Simulation summary

TiWRu4Al2 (#123) / DFT-r2SCAN / density: 10.26 g/cm³ / mean distance to the nearest neighbour: 2.623 Å / lattice constant a: 4.291 Å / lattice constant c: 6.066 Å / mean distance from the W site to its 8 nearest neighbours: 2.619 Å